Computed values

Q: What does ωB97M-V//ωB97X-D3(BJ) give for the gas-phase dissociative electron attachment e⁻ + AsH(NMe2) → As(NMe2)⁻ + H (remark: not checked against measurements)?
A: The thermochemical threshold energy at 0 K is 2.08 eV.

Q: What does r2SCAN-D4//ωB97X-D3(BJ) give for the SiH(OH)⁻ + H dissociation channel of electron attachment to an isolated SiH2(OH) molecule (remark: not checked against measurements)?
A: The thermochemical threshold energy at 0 K is 2.05 eV.

Task: estimate the r2SCAN-D4//ωB97X-D3(BJ) result for the gas-phase dissociative electron attachment e⁻ + Mo(NtBu)2H → Mo(NtBu)2 + H⁻ (remark: not checked against measurements; a ground state's spin is unsure).
Answer: thermochemical threshold energy at 0 K 2.41 eV

Q: What does PBE0-D3(BJ)//ωB97X-D3(BJ) give for the gas-phase dissociative ionization e⁻ + Hf(MeCp)2Me → Hf(MeCp)Me⁺ + MeCp + 2 e⁻ (remark: not checked against measurements)?
A: The thermochemical threshold energy at 0 K is 10.44 eV.

Q: What does r2SCAN-D4//ωB97X-D3(BJ) give for the gas-phase ion-pair formation e⁻ + WOF4(NHMe2) → WOF3(NHMe2)⁺ + F⁻ + e⁻ (remark: not checked against measurements)?
A: The thermochemical threshold energy at 0 K is 8.87 eV.

Q: What does ωB97M-V//ωB97X-D3(BJ) give for the formation of the Mn(CO)5⁺/Cl⁻ ion pair in electron collisions with free MnCl(CO)5 molecules (remark: not checked against measurements)?
A: The thermochemical threshold energy at 0 K is 6.89 eV.

Task: estimate the B2GP-PLYP-D3(BJ)//ωB97X-D3(BJ) result for the NH2⁻ + Rh(NH2)2 fragmentation channel in DEA to gaseous Rh(NH2)3 (remark: not checked against measurements).
Answer: thermochemical threshold energy at 0 K 2.40 eV

Task: estimate the PBE0-D3(BJ)//ωB97X-D3(BJ) result for the Ti(NH2)3⁺ + NH2⁻ channel in the electron-impact ion-pair dissociation of gas-phase Ti(NH2)4 (remark: not checked against measurements).
Answer: thermochemical threshold energy at 0 K 9.35 eV

Q: What does r2SCAN-D4//ωB97X-D3(BJ) give for the gas-phase dissociative ionization e⁻ + Ir(acac)(C2H4) → Ir(C2H4)⁺ + acac + 2 e⁻ (acac: acetylacetonato) (remark: not checked against measurements)?
A: The thermochemical threshold energy at 0 K is 11.38 eV.

Task: estimate the ωB97M-V//ωB97X-D3(BJ) result for the gas-phase dissociative ionization e⁻ + Ti(NMe2)(OH) → Ti(OH)⁺ + NMe2 + 2 e⁻ (remark: not checked against measurements; unsure, as CCSD(T) disagrees).
Answer: thermochemical threshold energy at 0 K 9.88 eV

Q: What does r2SCAN-D4//ωB97X-D3(BJ) give for the gas-phase dissociative electron attachment e⁻ + SeMe(NCO) → SeMe + NCO⁻ (remark: not checked against measurements)?
A: The thermochemical threshold energy at 0 K is -0.83 eV.

Task: estimate the PBE0-D3(BJ)//ωB97X-D3(BJ) result for the gas-phase dissociative electron attachment e⁻ + SnMe3(tBu) → SnMe2(tBu) + CH3⁻ (remark: not checked against measurements).
Answer: thermochemical threshold energy at 0 K 2.95 eV